A (11-20) slab of rhombohedral MgHgTe2 (R3m, rhombohedral) (top layer MgHgTe2, then MgHgTe2) was studied in r²SCAN+rVV10, where its γ_surf equals 0.36 J m-2.

Within r2SCAN, a (001) slab of triclinic Sr3Ga4O9 (P-1, triclinic) (top layer GaO, then O) is found to have a γ_surf of 0.94 J m-2.